DFT results

CuK4RbSb2 [#166], neutral missing Rb atom (v_Rb), cell size N_atoms = 32
functional: r²SCAN
total magnetic moment per cell: 1 μ_B
largest atomic spin magnetic moment: 0.040 μ_B